formula, symmetry, system, method, result
MgSc2TaS6, P-1, no spin, r2SCAN+rVV10, density 3.99 g/cm^3; cohesive energy of the solid 5.48 eV atom⁻¹
RhFeO₃, "R3̄, rhombohedral", -, r2SCAN+U, E_f -1.30 eV atom⁻¹
ScCoNiF₇, "P1̄, triclinic", -, r2SCAN+U, E_f -3.07 eV atom⁻¹
Ni3BiN, P4/mmm, -, r2SCAN+rVV10, density 9.24 g/cm^3; cohesive energy of the solid 4.35 eV atom⁻¹
IrAuO₄, "P1̄, triclinic", -, r2SCAN meta-GGA, volume 12.4 Å³ per atom
Al₂Co₃, "I4/mmm, tetragonal", -, r2SCAN+rVV10, maximum on-site magnetic moment 1.71 Bohr magnetons; saturation magnetisation μ_0M_s 0.58 T; absolute DOS spin polarization at E_F 56 %; energy by which FM order is favored over the best competing order 23 meV per magnetic atom
RuSbTe4, P2/m, -, r2SCAN+rVV10, magnetic moment per atom 0.00 μ_B/atom
WZrS₅, "Pmn2₁, orthorhombic", -, r2SCAN+rVV10, density 5.20 g/cm^3; ΔE vs. competing phases 55 meV/atom; cohesive energy of the solid 5.41 eV atom⁻¹